DFT results

Within DFT (PBEsol), AgCu₈ (No. 148) (remark: without LO-TO splitting) is found to have a highest-frequency Γ mode without LO–TO splitting of 236 1/cm. The (10-10) face of Ca₂Pd₆As₃ (No. 189) (film thickness 18.9 Å) was studied in rev-vdW-DF2, where its work function φ equals 3.7 eV. Ba₄SeSTe₂ (No. 25) was studied in DFT (PBEsol), where its ΔHf equals -1.9 eV atom⁻¹. Within PBEsol+DMFT, Al substituting for Pt (12-fold site) in CrPt5As (P4/mmm) (1 in 20) is found to have a maximum PM-phase persistent d-shell moment of 3.702 Bohr magnetons and a largest instantaneous d-shell moment m_inst of 3.900 Bohr magnetons. Within DFT (PBEsol), a neutral Al-on-Rh antisite in Ca2RhAl3 (P63/mmc) (36-atom cell) is found to have an average DOS within approximately ±0.4 eV of the Fermi level of 0.469 states/eV per atom. Within PET-OMat-S (machine-learned potential), the (10-10) face of Pt₅Ni (No. 189) (film thickness 8.1 Å) is found to have a surface energy σ of 1.9 J/m². ZrNb₄TaGe₄ (No. 83) was studied in LAK (remark: doubtful: the average over energy may be far from the value at the Fermi level itself, and can even change the other way), where its average DOS within approximately ±0.4 eV of the Fermi level equals 0.456 states/eV per atom. The Au_Mo defect in MoAl₅ (No. 182) (1/8 substitution) was studied in r2SCAN meta-GGA, where its a equals 4.871 Å, its cell parameter along the c axis equals 8.903 Å, its average of the 12 shortest interatomic distances from the doping site equals 2.837 Å and its relative change in volume per atom equals 0.715 %.